DFT results

Task: estimate the r2SCAN+rVV10 result for HfSbTe<sub>4</sub> [P2/m].
Answer: calculated density 6.96 g cm⁻³, signed distance to the hull of all other phases (positive above) 57 meV per atom, cohesive energy 3.74 eV atom⁻¹ and N(E<sub>F</sub>) 0.48 per eV per atom